thermal ALD of CuAl on Al/Cu-terminated η2-CuAl(001) (axes b < c < a) from Cu(dmap)2, then Al(CH3)2Cl, then H2, doses: 10 Pa for 2 s then 100 Pa for 10 s then 100 Pa for 10 s, with 5 s purges, dmap: 1-dimethylamino-2-propoxide | a mean-field microkinetic model on r2SCAN+rVV10//rev-vdW-DF2 (worse than guessing on published processes) (remark: this model missed its lab check; growth from the precursor alone may be false; the precursor already loosens a ligand as it lands; the model has no sink for the precursor's carbon, so any that stays limits growth; saturation is unsure, as dense layers rebuild the surface; self-limited growth, off the film's composition, with solid C favoured) | net Al deposition per ALD cycle at 200 °C 0.12 atoms/nm² | net Cu deposition per ALD cycle at 200 °C 2.2 atoms/nm²
Ni₂Al₃ film grown by thermal ALD from successive Ni(PF₃)₄, AlI₃ and H₂ exposures, in that order, on Al-terminated Ni₂Al₃(101̄1), doses: 10 Pa for 2 s then 100 Pa for 10 s then 100 Pa for 10 s, with 5 s purges | a mean-field microkinetic model on optB88-vdW//rev-vdW-DF2 (worse than guessing on published processes) (remark: this model missed its lab check; no growth of Ni2Al3; that may be false, as this functional puts deposition too far uphill) | net Al deposition per ALD cycle at 200 °C -0.0076 atoms/nm² | net Ni deposition per ALD cycle at 200 °C 0.00 atoms/nm² | net Al deposition per ALD cycle at 300 °C -0.0069 atoms/nm² | net Ni deposition per ALD cycle at 300 °C 0.00 atoms/nm² | net Al deposition per ALD cycle at 400 °C 0.00 atoms/nm² | net Ni deposition per ALD cycle at 400 °C 0.00 atoms/nm²